HSE06 run on Sc₂Se₃ [Pnma, orthorhombic], (001) in-plane biaxial strain of +4.5% (remark: without LO-TO splitting) finished: highest zone-center phonon frequency = 278 cm⁻¹
r²SCAN run on BaSnZnSb₂ [Cmc2₁, orthorhombic] finished: volume = 31.8 Å³ per atom